DFT results

Compound & Case & Functional & Remark & Packing density with the lowest energy per molecule (out of 3.11 and 4.66) [molecules/nm²] \\
\hline
hydroxylated rutile SnO2(110), with 4.7 terminal OH and 4.7 bridging OH per nm² & ordered monolayer of the silanetriol C12H28O3Si (O-H* + R-Si(OH)3 → O-Si(OH)2R* + H2O, R = dodecyl) & optB88-vdW on rev-vdW-DF2 geometries & this kind of calculation missed its lab check; sensitive to the slab's thickness; the silanes aren't cross-linked; at one density or more, includes a rearrangement of the surface & 3.11 \\